Simulation summary

CuPt-ordered AlAs₂Ga (R3m, no. 160) by hybrid DFT (HSE06) → cell volume per atom 22.9 Å3/atom
GdI₆K₂Tl (C2, no. 5) by r²SCAN+rVV10, an upper bound → ferroelectric double-well depth 5.4 meV/atom, polarisation switching energy barrier Eb 79.3 meV/atom